Computed values

crystal & symmetry & functional & shear modulus [GPa] & Young's modulus [GPa] \\
\hline
FeRuSi2 & P21 & DFT (r2SCAN) & 109 & 278 \\
KMn$_{4}$GaSe$_{2}$ & P4/mmm & DFT (r2SCAN) & 18 & 46 \\
ScFe4Si2 & Pnnm & DFT (r2SCAN) & 81 & 204 \\
GdHBr & R3m & r2SCAN+rVV10 & 25 & 65 \\